Within LDA, ordered Mg0.4Cd0.6S0.6Te0.4 in #160 is found to have an atomic volume of 27 Å³ per atom.